Simulation summary

baddeleyite-type HfO2, missing O atom, charge -1, spin 1/2, on the O site with 4 Hf at a mean 2.20 Å, about C1 symmetry, nucleus: Hf with 7 O at 2.04 to 2.26 Å, 5.75 Å from the atom with the most spin by HSE06 hybrid DFT (remark: hardly checked against measurements for such a metal; the orbital term is left out, and may be large; the isotropic part lacks core polarization) => Hf-177 isotropic HFCC 19.7 MHz, ¹⁷⁷Hf dipolar HFC A_dip (A∥ = A_iso + 2A_dip) -0.50 MHz